DFT results

crystal, space group, system, functional, largest local magnetic moment (spin contribution) [μ_B]
(100) Mn₂AlSi surface, I4/mmm, 3.7 Å slab, r2SCAN+rVV10, 3.626
CsK₂ScP₂O₈, P3̄m1, "neutral H interstitial defect, 28-site supercell", DFT (r2SCAN), 0.387